Within r²SCAN, VRuRhIr intermetallic (Pmmm) is found to have a product of resistivity and electron mean free path along the least favourable axis of 7.99 ×10⁻¹⁶ Ω m².

Within r²SCAN, Hf2Ni3Al intermetallic (P6_3/mmc) is found to have a product of resistivity and electron mean free path along the least favourable axis of 13.9 ×10⁻¹⁶ Ω m².

Ca3Mg4Ga4 intermetallic (Immm) was studied in r²SCAN, where its product of resistivity and electron mean free path along the least favourable axis equals 21.6 ×10⁻¹⁶ Ω m².

Within r²SCAN, NiIr3Sb8 (P2/m) is found to have a product of resistivity and electron mean free path along the least favourable axis of 48.2 ×10⁻¹⁶ Ω m².